wurtzite GaN, P–Li defect pair (PN–LiGa), charge -2, atom: Ga with 3 N at 1.96 Å and 1 P at 2.19 Å, 2.2 Å from the defect / DFT-r2SCAN / ground-state q_Bader(Ga): 1.38 e / Bader charge difference Δq of Ga (defective minus pristine crystal): -0.23 e
zinc-blende GaAs (F-43m), Ga on As's site next to interstitial H, charge -1 / DFT-r2SCAN / net Bader charge of one gallium atom located 0.8 Å from the centre of the defect: 0.12 e / net Bader charge of one gallium atom located 2.3 Å from the centre of the defect: 0.71 e / net Bader charge of one gallium atom located 2.4 Å from the centre of the defect: 0.46 e / ⟨q_Bader⟩ over 2 Ga atoms at 2.8 Å from the defect centre: 0.45 e / ⟨q_Bader⟩ over 2 As atoms at 3.6 Å from the defect centre: -0.67 e / ⟨q_Bader⟩ over 2 As atoms at 3.7 Å from the defect centre: -0.67 e
β-Ga₂O₃, Ga–Mg defect pair (Gaᵢ–Mg_{Ga}), charge 0, on the Ga site with 6 O at 1.94 to 2.08 Å, atom: Ga with 3 O at 1.79 to 1.94 Å, 1 Ga at 2.22 Å and 1 Mg at 2.56 Å, part of the defect / DFT-r2SCAN / ground-state q_Bader(Ga): 1.21 e